{"compound": "Si4CGe3", "space_group": "Amm2", "method": "PET-OMat-S (machine-learned potential)", "formation enthalpy [eV per atom]": 0.25}
{"compound": "AgTe3", "space_group": "No. 229", "method": "revPBE+D3(BJ)", "remark": "doubtful: it includes the strain energy of another functional's geometry", "formation enthalpy [eV per atom]": 0.00}
{"compound": "BaSrZrTiO6", "space_group": "No. 84", "method": "SevenNet-0+D3(BJ) (machine-learned potential)", "formation enthalpy [eV per atom]": -3.29}
{"compound": "InB4P5", "space_group": "No. 160", "method": "LDA", "formation enthalpy [eV per atom]": -0.23}